Simulation summary

According to r²SCAN, hexagonal Al3Cu2Tb in P6/mmm has a ΔE_f of -0.49 eV/atom.